Simulation summary

| formula | space group | case | theory | principal ¹³C hyperfine coupling constant of smallest magnitude [MHz] | ¹³C hyperfine principal value A2 (intermediate in magnitude) [MHz] | principal ¹³C hyperfine coupling constant of largest magnitude [MHz] | part of the ¹³C hyperfine constant a_iso due to core-electron spin polarization [MHz] |
|---|---|---|---|---|---|---|---|
| C (carbon) | Fd-3m | (C_i–Ge_C) defect complex, charge +1, spin 1/2, about C1 symmetry, nucleus: C with 3 C at 1.39 to 1.50 Å and 1 Ge at 1.82 Å, 2.13 Å from the atom with the most spin | HSE06 hybrid DFT | 70.0 | 74.2 | 102 | -8.58 |
| 3C-carborundum | F-43m | (C_Si–B_Si) defect complex, 3C polytype, charge 0, spin 1/2, about Cs symmetry, nucleus: C with 1 C at 1.68 Å and 3 Si at 1.92 to 1.93 Å, 2.55 Å from the atom with the most spin | HSE06 hybrid DFT | 39.2 | 39.2 | 55.5 | -4.85 |